Calculated properties

[DFT (r2SCAN)] wurtzite aluminum monophosphide (space group P6₃mc, No. 186), at T = 300 K: lattice thermal conductivity = 96 W/m·K, lattice thermal conductivity κ_pure of isotopically pure material = 96 W/m·K, phonon thermal conductivity for a grain size of 100 nm = 33 W/m·K, lattice component of thermal diffusivity = 58 mm²/s, volumetric heat capacity at constant volume = 1.66 MJ/(m³ K), heat-capacity-weighted anharmonic phonon linewidth as a percentage of frequency = 0.29 [experimental value: AlP (zincblende, F-43m): thermal conductivity 0.9 W/(cm K), or 90 W/(m K)]
[r2SCAN+U] columbite-type nickel(II) metavanadate, at T = 300 K: lattice thermal conductivity = 6.1 W/m·K, lattice thermal conductivity κ_pure of isotopically pure material = 6.1 W/m·K, phonon thermal conductivity for a grain size of 100 nm = 4.5 W/m·K, lattice component of thermal diffusivity = 2.0 mm²/s, volumetric heat capacity at constant volume = 3.04 MJ/(m³ K), heat-capacity-weighted anharmonic phonon linewidth as a percentage of frequency = 2.0
[DFT (r2SCAN)] CaLa₄Si₃O₁₃ (space group P6₃, No. 173), at T = 600 K: lattice thermal conductivity (κl) along [100] = 1.3 W/m·K, b-axis lattice thermal conductivity = 1.3 W/m·K, phonon thermal conductivity parallel to c = 1.3 W/m·K
[r2SCAN+U] MnTaMoO6 (space group P42nm), at 600 K: lattice thermal conductivity = 2.6 W/m·K, lattice thermal conductivity κ_pure of isotopically pure material = 2.6 W/m·K, phonon thermal conductivity for a grain size of 100 nm = 2.3 W/m·K, lattice component of thermal diffusivity = 0.78 mm²/s, volumetric heat capacity at constant volume = 3.32 MJ/(m³ K), heat-capacity-weighted anharmonic phonon linewidth as a percentage of frequency = 6.9
[r2SCAN+rVV10] Bi₂Se₂S (space group R3̄m, No. 166), at T = 300 K: lattice thermal conductivity = 2.3 W/m·K, lattice thermal conductivity κ_pure of isotopically pure material = 2.4 W/m·K, phonon thermal conductivity for a grain size of 100 nm = 1.6 W/m·K, lattice component of thermal diffusivity = 1.6 mm²/s, volumetric heat capacity at constant volume = 1.43 MJ/(m³ K), heat-capacity-weighted anharmonic phonon linewidth as a percentage of frequency = 3.2
[r2SCAN+rVV10] PS₂F (space group Pnna, No. 52), at T = 300 K: lattice thermal conductivity (κl) along [100] = 5.3 W/m·K
[DFT (r2SCAN)] potassium orthogermanate (space group P1̄, No. 2), at T = 300 K: lattice thermal conductivity = 1.1 W/m·K, lattice thermal conductivity κ_pure of isotopically pure material = 1.1 W/m·K, phonon thermal conductivity for a grain size of 100 nm = 1.0 W/m·K, lattice component of thermal diffusivity = 0.58 mm²/s, volumetric heat capacity at constant volume = 1.93 MJ/(m³ K), heat-capacity-weighted anharmonic phonon linewidth as a percentage of frequency = 5.8
[DFT (r2SCAN)] barium zinc divanadate (space group P2₁/c, No. 14), at T = 300 K: lattice thermal conductivity (κl) along [100] = 1.2 W/m·K, b-axis lattice thermal conductivity = 0.74 W/m·K, phonon thermal conductivity parallel to c = 0.85 W/m·K